Calculated properties

| Compound | Space group | Theory | Average volume per atom [Å3/atom] |
|---|---|---|---|
| Li3SbS4 | P-43m | GGA-PBEsol | 21.2 |